orthorhombic Rb2PtTe2 (Immm), (100) slab, thickness t = 10.0 Å / DFT-PBEsol / surface energy: 0.70 J/m²
tetragonal In2Se5 (I4/m), (100) slab, thickness t = 7.3 Å / DFT-HSE06 (remark: doubtful: it includes the strain energy of another functional's geometry) / surface energy: 0.09 J/m²
Zr2TiMo3N6 (P312), neutral N vacancy, 36-atom cell / DFT-r2SCAN / mean outward shift of the defect site's first shell of neighbours: 0.053 Å
CsRb3Cu2As2 (Pm) / TASK / calculated widest gap near the Fermi level: 1.863 eV / calculated gap between filled and empty levels: 1.863 eV
monoclinic Au4In2Sb (P21/m), neutral indium-site vacancy (VIn) (8-fold site), 28-atom simulation cell / DFT-PBEsol / density of states within about 0.4 eV of the Fermi level: 0.384 states/eV per atom
Mg2InCr3S8 (R-3m), P substituting for S (next to 3 Cr and 1 Mg), 1 in 16 / DFT-PBEsol (remark: not the ground state) / net spin moment of the cell: 17 μB / largest spin moment on one atom: 2.752 μB
triclinic BaMnP2O7 (P-1), neutral antisite phosphorus on the manganese sublattice (PMn), 44-atom supercell, elemental reference states / DFT-PBEsol / formation energy: 3.01 eV
tetragonal Ba4Zn4N (I4/mmm), neutral native zinc interstitial (Zn_i), 36-atom supercell, elemental reference states / DFT-r2SCAN / formation energy: 0.46 eV
trigonal Sr2CdO3 (P-3m1), (10-10) slab, thickness t = 15.4 Å / r2SCAN+rVV10 (remark: doubtful: the cells may differ in a second way, such as a distortion that only some of them made, so their differences needn't come from the stated change) / electron affinity: 1.97 eV
rhombohedral InSnTe (R-3m), 2D slab, 1 layer thick / r2SCAN+D3(BJ) / calculated smallest direct gap: 0.604 eV
orthorhombic Ta2TiNb3Mo10 (Amm2) / DFT-HSE06 / density of states within about 0.4 eV of the Fermi level: 0.550 states/eV per atom / energy of mixing from TaNb2Mo5 and TaTi2Mo5 in the I4/mmm structure: -6.303 meV/atom
Y3PdAl3Si2 (P-62m) / PET-OMat-S (machine-learned potential) / lowest optical phonon at the zone centre (negative if imaginary): 116.2 cm⁻¹
tetragonal RhCo2 (P4/nmm) / DFT-PBEsol / transverse speed of sound in a polycrystal: 3.419 km/s / elastic Debye temperature: 501.9 K
eta2-AlCu (C2/m), neutral copper-site vacancy (VCu) (site 2 of 3), 30-atom simulation cell / revTPSS / density of states within about 0.4 eV of the Fermi level: 0.212 states/eV per atom
orthorhombic VFeP (Pnma) / MS1 (remark: doubtful: it includes the strain energy of another functional's geometry) / formation energy: -0.73 eV per atom
InSb (P3m1), Re substituting for In, 1 in 18 / DFT-PBEsol (remark: doubtful) / net spin moment of the cell: 0.250 μB / largest spin moment on one atom: 0.141 μB
rhombohedral BaBiO3 (R3), selenium-on-bismuth substitution (SeBi) (site 2 of 2), 1 out of 8 / SevenNet-l3i5 (machine-learned potential) / substitution energy: 0.58 eV
hexagonal TiSiO4 (P63mc) / GW (G₀W₀@HSE06) / calculated band gap: 7.74 eV
Ag3ZnIn8 (Pm-3m), (111) surface, 11.3 Å film / DFT-HSE06 / work function: 3.97 eV
monoclinic IrPS3Se (C2/m) / r2SCAN+D3(BJ)-ATM+SOC (remark: doubtful) / electron effective mass: 0.87 electron masses
monoclinic Na2MgZrSe4 (P2/m), neutral magnesium-site vacancy (VMg), 32-atom simulation cell / DD-RSH-CAM / calculated gap between filled and empty levels: 0.000 eV / net spin moment of the cell: 0.000 μB / largest spin moment on one atom: 0.000 μB
orthorhombic Nb6Mo5Pt (Immm), (001) slab, thickness t = 6.8 Å / DFT-HSE06 (remark: doubtful: it includes the strain energy of another functional's geometry) / surface energy: 3.31 J/m²
trigonal HfZr2PtTe8 (P3m1) / optB86b-vdW / density of states within about 0.4 eV of the Fermi level: 0.286 states/eV per atom
NaAgCl6 (P-1), S substituting for Cl (3-fold site), 1 in 24 / r2SCAN+D3(BJ) / net spin moment of the cell: 1 μB / largest spin moment on one atom: 0.629 μB
Nb2Si (I4/mcm), (100) surface, 12.3 Å film / r2SCAN+SOC / surface energy: 3.10 J/m²
monoclinic V5As3 (C2/c), germanium-on-arsenic substitution (Ge_As) (next to 2 As and 8 V), 1 out of 12 / mBEEF (remark: doubtful: the average over energy may be far from the value at the Fermi level itself, and can even change the other way) / density of states within about 0.4 eV of the Fermi level: 0.703 states/eV per atom
rhombohedral CoPt2Al4 (R-3m), (10-11) slab, thickness t = 10.7 Å / DFT-HSE06 / density of states within about 0.2 eV of the Fermi level: 0.154 states/eV per atom
tetragonal CaScIn6 (P4/mmm), neutral native calcium interstitial (Ca_i), 32-atom supercell, elemental reference states / DFT-PBEsol / formation energy: 2.18 eV
HfTa2Se6 (C2/m), sheet, 2 layers / TM / calculated band gap: 0.00 eV
Ti2TaRu3 (Cmmm), (010) surface, 19.5 Å film / optB88-vdW (remark: doubtful: it includes the strain energy of another functional's geometry) / surface energy: 2.51 J/m²
tetragonal Rh4Al (I4/m), (110) slab, thickness t = 12.6 Å / HISS / calculated band gap: 0.00 eV
RbAgInCl6 (C2), neutral Ag interstitial, 27-atom cell / DFT-HSE06 (remark: doubtful: the average over energy may be far from the value at the Fermi level itself, and can even change the other way) / density of states within about 0.4 eV of the Fermi level: 0.365 states/eV per atom